Calculated properties

Zn2Be2Se3S [C2]
functional: r2SCAN meta-GGA
B$_{0}$: 76 GPa

Dy3Mn2Si3 [Cmcm]
functional: r2SCAN meta-GGA
B$_{0}$: 88 GPa

Ga$_{3}$S$_{2}$SbSe [#8]
functional: r²SCAN+rVV10
B$_{0}$: 53 GPa

PdRhSn [#62]
functional: r2SCAN meta-GGA
B$_{0}$: 169 GPa

B$_{2}$CS$_{2}$Si [#156]
functional: r²SCAN+rVV10
B$_{0}$: 74 GPa

α-ThSi2-type LaSi$_{2}$
functional: r2SCAN meta-GGA
B$_{0}$: 82 GPa

Al$_{2}$Ge$_{2}$O$_{7}$ [#1]
functional: GGA-PBEsol
B$_{0}$: 168 GPa

ordered Ta$_{0.6}$Nb$_{0.4}$Ir$_{3}$ [#123]
functional: r2SCAN meta-GGA
B$_{0}$: 346 GPa

B$_{7}$Br$_{3}$Cl$_{3}$CoMnMo$_{4}$N$_{7}$NiS$_{7}$Se [#147]
functional: r²SCAN+rVV10
B$_{0}$: 61 GPa

B$_{4}$CoMn$_{2}$ [#47]
functional: r2SCAN meta-GGA
B$_{0}$: 221 GPa

1T-Te$_{2}$Zr
functional: r²SCAN+rVV10
B$_{0}$: 27 GPa

As$_{2}$Ge$_{4}$Li$_{3}$Mn [#59]
functional: r2SCAN meta-GGA
B$_{0}$: 50 GPa

GeS$_{2}$ [#122]
functional: r²SCAN+rVV10
B$_{0}$: 21 GPa
measured: GeS2 (amorphous): bulk modulus 13.5 GPa

ordered Mg$_{0.5}$Hg$_{0.5}$Se [#122]
functional: r²SCAN+rVV10
B$_{0}$: 52 GPa

Mg$_{4}$O$_{5}$V [#87]
functional: r2SCAN meta-GGA
B$_{0}$: 172 GPa

Bi$_{2}$GeSe [#139]
functional: r²SCAN+D4
B$_{0}$: 56 GPa

O$_{5}$V$_{3}$ [#36]
functional: r²SCAN+U
B$_{0}$: 193 GPa
measured: O5V3 (phase not stated): bulk modulus 269 GPa (single crystal, isothermal, linear P-V fit to 5.5 GPa, static compression)

As$_{2}$BaCa$_{2}$O$_{8}$ [#148]
functional: r2SCAN meta-GGA
B$_{0}$: 88 GPa

BaNS$_{2}$Ta [#99]
functional: r²SCAN+rVV10
B$_{0}$: 82 GPa

Zn2AuInO4 [P63/mmc]
functional: r2SCAN meta-GGA
B$_{0}$: 146 GPa

S$_{3}$ScY [#62]
functional: r2SCAN meta-GGA
B$_{0}$: 81 GPa

MnCo2Al4 [R-3m]
functional: r2SCAN meta-GGA
B$_{0}$: 145 GPa

AlCoCs$_{4}$Cu$_{4}$F$_{24}$Na$_{2}$ [#1]
functional: r²SCAN+U
B$_{0}$: 44 GPa

InAlSi2S6 [I4/mcm]
functional: r2SCAN meta-GGA
B$_{0}$: 18 GPa

FePdAs3Se [P21]
functional: GGA-PBEsol
B$_{0}$: 136 GPa

AlMnSi [#123]
functional: r2SCAN meta-GGA
B$_{0}$: 190 GPa

Be$_{3}$Mn [#139]
functional: r2SCAN meta-GGA
B$_{0}$: 167 GPa

Fe$_{4}$MgO$_{8}$Zn [#160]
functional: r²SCAN+U
B$_{0}$: 183 GPa

Cd$_{3}$CuO$_{4}$ [#115]
functional: r²SCAN+U
B$_{0}$: 106 GPa

Co$_{5}$In$_{11}$Ni$_{2}$ [#1]
functional: DFT-LDA
B$_{0}$: 113 GPa

AlB$_{4}$Y [#55]
functional: r2SCAN meta-GGA
B$_{0}$: 182 GPa

Al$_{4}$Fe$_{3}$Li [#139]
functional: GGA-PBEsol
B$_{0}$: 141 GPa